* rhombohedral sodium ruthenium oxide (NaRuO2) in R-3m, rhombohedral, uniaxial strain ε = -3% along [0001]: PET-OMat-S+D3(BJ) (machine-learned potential) (remark: without LO-TO splitting) highest Γ-point phonon frequency 512 1/cm
* rhombohedral Mn2Co4GeSb in R-3m, rhombohedral, -1% biaxial strain parallel to (0001): PET-OMat-S (machine-learned potential) V/N 12.5 Å³ per atom
* wurtzite LaN in P63mc, hexagonal: HSE06 calculated bandgap 2.15 eV
* monoclinic lithium vanadium oxide (LiV2O4) in P21/m, monoclinic: PBE formation energy from the elements -2.30 eV atom⁻¹
* monoclinic zirconium niobium nitride (ZrNb7N8) in C2/m, monoclinic: PET-OMAD-S (machine-learned potential) VRH shear modulus G 138.7 GPa, isotropic Young's modulus in the Voigt–Reuss–Hill (VRH) scheme 359.0 GPa, ν_VRH 0.294, longitudinal wave speed cL in a polycrystal 7.567 km/s, transverse sound velocity vt of the polycrystalline aggregate 4.088 km/s, Debye temperature (elastic) 617.0 K
* rhombohedral ordered CdS0.6Se0.4 in R3m, rhombohedral, -1% biaxial strain parallel to (0001): PBEsol calculated bandgap 0.60 eV
* AlB3N3As in P3m1, at 1 GPa: LDA D(E) averaged from about 0.2 eV below to about 0.2 eV above EF 0.224 states/eV per atom
* SrZn2N2 in P-3m1: PBE lowest zone-centre optic mode frequency (negative when imaginary) 122.0 1/cm
* rhombohedral Pb4GeSeTe4 in R3m, rhombohedral: PBEsol calculated bandgap 0.45 eV
* ScZnTlC2 in P-4m2: PBE V/N 17.1 Å³ per atom
* rhombohedral gallium aluminum nitride (GaAl6N7) in R3m, rhombohedral, +3% (0001) biaxial strain, out-of-plane dimension fixed: r2SCAN+D3(BJ) calculated direct gap Eg,dir 3.471 eV
* Si7C in P-43m, -3% biaxial strain in the (001) plane: PBEsol V/N 16.5 Å³ per atom
* rhombohedral MgZnSSe in R3m, rhombohedral: HSE06@PBE calculated direct gap Eg,dir 1.884 eV
* tetragonal NaNbO3 in P4/mbm: SevenNet-0 (machine-learned potential) ΔE relative to Pm-3m -13.87 meV atom⁻¹
* PtSSe in C2/m, -1% uniaxial strain along [001]: PBE+D3(BJ) distance from sulfur to the furthest atom in its first coordination sphere 2.409 Å, average Poisson strain 0.442 %
* orthorhombic FePtPdNi intermetallic in Pmmm, orthorhombic: optB86b-vdW D(E) averaged from about 0.2 eV below to about 0.2 eV above EF 0.912 states/eV per atom, mean Fermi velocity ⟨vF⟩ 2.878 10⁵ m/s, spin polarization near EF -59.60 %, largest local spin magnetic moment μ_spin 3.118 Bohr magnetons